Simulation summary

* Mg3Sn2ZnO6 in P4mm, no. 99, at 6 GPa: r2SCAN (remark: doubtful) conduction-band effective mass 0.64 m₀
* HgGa2SSe3 in P1, no. 1: TASK conduction-band effective mass 0.20 m₀
* InGa4PSb4 in I-4, no. 82: mBJ conduction-band effective mass 0.06 m₀
* Ca2TiSnO6 in Fm-3m, no. 225: mBJ (remark: doubtful) conduction-band effective mass 3.04 m₀
* Cu2SiSe3 in Cc, no. 9, (010) biaxial strain, ε = -2.4%: LDA+U conduction-band effective mass 0.10 m₀
* 14H-carborundum: GFN1-xTB (tight binding) conduction-band effective mass 0.64 m₀ [observed: SiC (α, wurtzite, P63mc): electron mass = 0.6 m_e]
* silicon(IV) oxide in P6_322, no. 182, -2.4% [0001] uniaxial strain, lateral dimensions fixed: HSE06 conduction-band effective mass 0.58 m₀ [observed: SiO2 (amorphous): electron mass = 0.5 m_e (film, tunnelling effective mass, thermally grown thin oxide, Fowler-Nordheim tunnelling)]
* Cs4RbAuO2Te in P4/mmm, no. 123, lattice parameters set to Cs4RbAuO2Se values: TASK conduction-band effective mass 1.00 m₀
* ordered BaI1.5Br0.5 in P-3m1, no. 164: vdW-DF3-opt1 conduction-band effective mass 0.36 m₀
* C6H5IN2 in P-1, no. 2: LDA (remark: doubtful) conduction-band effective mass 3.64 m₀
* C8H4N2 in P2_1/c, no. 14, at 3 GPa: rVV10 conduction-band effective mass 1.29 m₀
* Ba2GaNbO6 in P4/mmm, no. 123, ε_[100] = -0.8%, uniaxial: r²SCAN+D3(BJ)-ATM (remark: doubtful) conduction-band effective mass 0.45 m₀